A (12-32) slab of cesium rubidium oxide Cs14Rb4O7 [P-3] was studied in r2SCAN+rVV10, where its specific surface energy equals 0.17 J/m^2.
Within r²SCAN, the (211) surface of Ru2FeSi [Fm-3m] is found to have a specific surface energy of 2.78 J/m^2.
Within r2SCAN+U, a (011) slab of sodium lithium manganese fluoride Na2LiMnF5 [Ima2] is found to have a specific surface energy of 0.54 J/m^2.
the (11-23) Hf2Zr2Os2PdPtSb4 surface [R3m] was studied in r²SCAN (remark: may be polar), where its specific surface energy equals 1.79 J/m^2.
A (121) slab of titanium nitride Ti4N3 [P2/c] was studied in r²SCAN, where its specific surface energy equals 1.75 J/m^2.
A (0001) slab of niobium selenide NbSe2 [R-3m] was studied in r2SCAN+D4, where its specific surface energy equals 0.15 J/m^2.
Within r²SCAN, a (111) slab of bismuth titanium fluoride Bi8TiF6 [P4/nmm] (remark: perhaps lowered by a distortion) is found to have a specific surface energy of 0.12 J/m^2.
the (10-1) LiGeNbO5 surface [P21/c] was studied in r2SCAN+rVV10 (remark: may be polar), where its specific surface energy equals 1.70 J/m^2.
Within r²SCAN, the (10-11) surface of HfZrN2 [P63/mmc] is found to have a specific surface energy of 2.35 J/m^2.
Within r²SCAN, the (01-15) surface of Cs2Sn2O3 [R-3m] is found to have a specific surface energy of 0.36 J/m^2.
Within r²SCAN, a (101) slab of aluminum tungsten oxide Al6WO12 [P-1] is found to have a specific surface energy of 0.79 J/m^2.
Within r²SCAN, a (212) slab of TiNiPt2 intermetallic [P4/mmm] (spin polarization neglected) is found to have a specific surface energy of 2.31 J/m^2.
A (010) slab of cobalt nickel copper boride Co6NiCuB4 [Pm] was studied in r²SCAN, where its specific surface energy equals 2.63 J/m^2.
A (001) slab of MnAg3 intermetallic [P4/nmm] was studied in r²SCAN, where its specific surface energy equals 0.99 J/m^2.
the (22-1) CsTl3Sn4TeS5 surface [P21] was studied in r2SCAN+rVV10, where its specific surface energy equals 0.30 J/m^2.
The (120) surface of PdPtS2 [P42/m] was studied in r²SCAN (remark: may be polar), where its specific surface energy equals 0.98 J/m^2.
The (201) surface of NF3 [P213] was studied in r2SCAN+rVV10, where its specific surface energy equals 0.08 J/m^2.
Within r²SCAN, a (105) slab of La2YMg2 intermetallic [I4/mmm] is found to have a specific surface energy of 0.86 J/m^2.
A (221) slab of lithium yttrium boride LiYB4 [Cmmm] was studied in r²SCAN, where its specific surface energy equals 1.39 J/m^2.
the (11-23) delafossite CuRhO2 surface was studied in r²SCAN, where its specific surface energy equals 1.61 J/m^2.
A (011) slab of strontium calcium tin oxide SrCaSn2O6 [Pmc21] was studied in r²SCAN, where its specific surface energy equals 1.37 J/m^2.
A (100) slab of cesium tantalum telluride Cs3TaTe4 [Pnma] was studied in r2SCAN+rVV10, where its specific surface energy equals 0.27 J/m^2.
Within r²SCAN, a (110) slab of manganese silicide Mn2Si [P4/nmm] is found to have a specific surface energy of 1.75 J/m^2.
A (101) slab of bismuth indium sulfide Bi4InS7 [Cm] was studied in r2SCAN+rVV10, where its specific surface energy equals 0.29 J/m^2.